First-principles data

crystal & space group & case & functional & remark & result \\
\hline
bare Mo(110) slab & - & surface Mo atom (bonded to H and 10 Mo, and to Si of the adsorbate; level with the adsorbate-free surface's top heavy atom; one of 2 alike) beside reacted SiH2(NEt2)2 (split into C8H21N2Si (on Mo) and H (on Mo)), 0.65 nm⁻² coverage & r2SCAN ΔSCF on r2SCAN+rVV10 geometries & its lab check passed, but had no case like this; other products may be lower & Mo 3d5/2 BE (vs. EF, one-point calibration to experiment) 227.57 eV; ΔBE(Mo 3d5/2) vs. the substrate peak -0.32 eV; initial-state term of ΔEB(Mo 3d5/2) relative to the substrate line -0.28 eV; relaxation contribution to the Mo 3d5/2 chemical shift with respect to the substrate peak -0.04 eV \\
ZnO (zinc oxide) & - & O-site N neighboring an interstitial Li atom, charge +1, spin 1/2, about Cs symmetry, nucleus: Zn with 3 O at 1.93 to 1.94 Å and 1 N at 2.18 Å, 2.18 Å from the atom with the most spin & HSE06 hybrid DFT & the isotropic part lacks core polarization & a_iso(⁶⁷Zn) -13.4 MHz; axial hyperfine parameter b(⁶⁷Zn) (where A∥ = a + 2b) 9.08 MHz \\
gas-phase silyl group transfer between SnCl₄ and Si₂Cl₆ producing Sn(SiCl₃)Cl₃ and SiCl₄ & - & - & CCSD(T)//ωB97X-D3(BJ) & not checked against measurements & enthalpy change from reactants to products at 298 K -40.0 kJ/mol \\
5-atom In cluster on bare C54-TiSi₂(001) & - & putative global minimum, unreacted with the surface & RPBE & the same calculation in r2SCAN+rVV10 missed its lab check; rests on an intact structure that is metastable against reacting with the surface; the thin slab distorts; the surface is metastable, as it has a lower form & Eb/n relative to isolated adatoms (positive = attractive) 0.17 eV; E_detach (one atom to an isolated adatom) 0.22 eV; E_3 + E_2 − EN (adsorbed clusters, N the total number of atoms) 0.15 eV \\
Si₃N₄(0001) (β phase, NH₂: 6.0 nm⁻², NH: 6.0 nm⁻²) & - & intact adsorbed H2O2, 0.67 nm⁻² coverage & r2SCAN on r2SCAN+rVV10 geometries & - & vacuum level with the adsorbate relative to that of the adsorbate-free surface 0.63 eV \\
HfO₂(001) (monoclinic, clean surface) & - & C atom (bonded to 3 H and Si; one of 3 alike) of intact adsorbed SiMe3(NMe2), 0.95 nm⁻² coverage & HSE06 ΔSCF on r2SCAN+rVV10 geometries & its lab check passed, but had no case like this; the surface is metastable, as it has a lower form; a bond of the surface opens & C 1s core ionization energy (relative to the vacuum level of the surface with no adsorbate, calibrated using one experimental peak) 289.73 eV \\
gaseous AsClBr & - & name: bromochloroarsenic & binary-encounter-Bethe (BEB) theory on G0W0 levels//ωB97X-D3(BJ) & this method missed its lab check & σ_max (total electron-impact ionization) 11.8 Å² \\
nitrogen adatom on the Ru(0001) surface precovered with 1.3 hfac per nm² & - & 1.59 nm² cell, hfac: hexafluoroacetylacetonate & rev-vdW-DF2 & this method missed its lab check on clean surfaces & energy of formation from NH₃(g) and H₂(g) -0.42 eV \\
orthorhombic ZnMgO₂ & Pmc2₁, #26 & Zn-site Be, chemically ordered alloy & DD-RSH-CAM & - & upper limit of the stable charge-state range 2 e; lowest thermodynamically stable charge state 0.00 e \\
tetragonal Al₂SbAs & P-4m2, #115 & interstitial H atom, ordered alloy, at the chemical-potential limit that minimizes the defect formation energy, μ_H = -0.71 eV referenced to the element & r2SCAN+rVV10 with HSE06 band edges & a lower state may be missing; not converged with the cell's size; not checked against measurements & defect formation energy at the valence band maximum (q = 0) 2.05 eV \\
gaseous In(GeH2F)F2 & - & - & ωB97X-D3(BJ) & - & total dipole moment 4.33 D \\
SiO2 on Si(111) & - & Si atom (bonded to 4 Si at 2.31 to 2.35 Å; 4.0 Å from the defect's centre; 4.2 Å into the Si from the interface) at a Si vacancy (charge -1; spin moment 1 μB; 0.9 Å into the Si from the interface) in a stack & PBEsol ΔSCF on HSE06 geometries & atoms' shifts narrowly missed their lab check; one small model of the interface; the mean of any spin-split line; the carrier is trapped on other atoms nearby; the frozen core made Si's shifts 12% too large in test molecules; not converged with the cell's size & Si 2p core-level shift relative to the same atom in the defect-free structure -0.46 eV \\